| formula | space group | system | functional | remark | lowest thermodynamically stable charge state [e] |
|---|---|---|---|---|---|
| Al7BN8 | Cm | Fe on B's site, an ordered alloy | r²SCAN with HSE06 band edges | a charge may not be stable; the carriers may be the host's own; this method missed its lab check | -2 |
| cubic scandium oxide | - | Pt in an interstitial position | DD-RSH-CAM | a further charge may be stable; a lower state may be missing; the guest may have taken a host atom's site; this method missed its lab check | -2 |